DFT results

1. double perovskite LiNd2IrO6: r2SCAN Curie–Weiss temperature excluding 4f moments 13 K
2. Ba5Ho8Mn4O21 (I4/m): r²SCAN+U Curie–Weiss temperature excluding 4f moments -24 K
3. Tm6ReO12 (R-3): r2SCAN Curie–Weiss temperature excluding 4f moments -0.32 K
4. NdNiB5O10 (P21/c): r²SCAN+U Curie–Weiss temperature excluding 4f moments 0.71 K